1. FrVOF3 (space group Pbam, No. 55): r2SCAN+U ΔHf -2.98 eV atom⁻¹
2. Ir4Zn5 (space group I4/mmm, No. 139): r2SCAN meta-GGA ΔHf -0.16 eV atom⁻¹
3. ErCo(CN)6·4H2O (space group Cmcm): r2SCAN+rVV10 ΔHf -0.60 eV atom⁻¹
4. rubidium tetracyanoborate (space group I4_1/a, No. 88): r2SCAN meta-GGA ΔHf -0.03 eV atom⁻¹